Computed values

We ran PBE+D3(BJ) on a freestanding sheet of ordered Sb2Se1.5Te1.5 (Pm, No. 6) (1 layer) and found that its average nearest-neighbor distance is 2.776 Å, its separation of the outermost nuclei along the surface normal is 12.05 Å, its a is 4.102 Å and its cell length b is 11.36 Å. We ran LDA+U on the (010) surface of TaVO5 (P21/m) (9.3 Å film) (remark: doubtful: it includes the strain energy of another functional's geometry) and found that its surface energy γ is 0.94 J/m². We ran HSE03 on a (100) slab of ordered Sc0.75In0.25N (I4/mmm, No. 139) (9.0 Å film) and found that its calculated VBM–CBM gap is 2.15 eV. When a Cu_Zn center (site 2 of 2) in ordered Mg0.4Zn0.6O (R-3m, No. 166) (1 in 12) is calculated with GGA-PBE, the a is 3.048 Å, the cell parameter along the c axis is 37.27 Å, the mean distance between the dopant and its 6 nearest neighbours is 2.168 Å and the relative change in volume per atom is -0.018 %. When a neutral Bi vacancy (site 1 of 2) in CaCdBi4O12 (Pm) (36-atom cell, from the pure elements) is calculated with GGA-PBEsol, the E_form is 9.98 eV. When the (110) surface of chalcopyrite CuInSe2 (I-42d) (8.3 Å film) is calculated with PBE+D3(BJ), the E_vac − E_CBM is 4.18 eV. As measured, CuInSe2 (chalcopyrite, I-42d) has an electron affinity of 4.6 eV (p-type). We ran GGA-PBEsol on CV2 (P-3m1, No. 164) (under +2.25% of biaxial strain in the (0001) plane) and found that its average DOS within approximately ±0.4 eV of the Fermi level is 0.675 states/eV per atom. We ran PBEsol+D3(BJ) on a (10-10) slab of 2H-silicon carbide (P6_3mc, No. 186) (13.4 Å film, hydrogen-capped) (remark: doubtful: it includes the strain energy of another functional's geometry) and found that its surface energy referenced to the bulk and molecular H2 is 0.336 J/m².